First-principles data

An In atom (bonded to 6 O; 3.93 Å from the defect) at interstitial H (charge -1; as H on metal; nearest metals Ga at 1.6 Å, Zn at 1.8 Å, Zn at 2.9 Å, Zn at 3.2 Å and Zn at 3.3 Å) in glassy InGaZnO4 was studied in DFT-r2SCAN (remark: such values missed their lab check, which had only other elements; a learned potential made the glass; the structure isn't a minimum in HSE06; usually not the lowest form at this charge), where its indium-115 quadrupolar coupling C_Q equals 119 MHz and its quadrupolar asymmetry parameter ηQ equals 0.89.